DFT results

[DFT (r2SCAN)] Ag3TlZrS4 in P-43m: mean atomic volume = 27 Å^3/atom
[DFT (r2SCAN)] orthorhombic PbZr₃C in Cmcm, orthorhombic: mean atomic volume = 20 Å^3/atom